Calculated properties

Crystal & Theory & Pt-I bond length in the first product (bond formed by the reaction) [angstrom] & Mayer bond order of the new Pt-I bond in the first product & Hirshfeld partial charge on the Pt atom of the first product [e] & H-C distance (new bond, second product) [angstrom] & Mayer bond order (MBO) of the newly formed H–C bond in the second product \\
\hline
gas-phase protolysis Pt(CH3)3Cp + HI → Pt(CH3)3I + CpH & ωB97X-D3(BJ) & 2.60 & 0.80 & 0.46 & 1.11 & 0.92 \\